Calculated properties

Compound & Space group & Case & Theory & Remark & Nearest-neighbor P–As distance (4 As atoms) [Å] \\
\hline
cubic BAs & F-43m & P on B's site, neutral & HSE06 & rough, as its electronic state depends on the k-points & 2.34 \\